DFT results

ZrTi<sub>3</sub>Pd<sub>2</sub> (No. 99)
functional: DFT (r2SCAN)
avg. Bader vol. (Zr): 18.9 Å^3
avg. Bader vol. (Ti): 12.8 Å^3
avg. Bader vol. (Pd): 22.0 Å^3

Sr<sub>8</sub>N<sub>4</sub>S (No. 216)
functional: r²SCAN+rVV10
avg. Bader vol. (Sr): 23.8 Å^3
avg. Bader vol. (N): 24.9 Å^3
avg. Bader vol. (S): 44.8 Å^3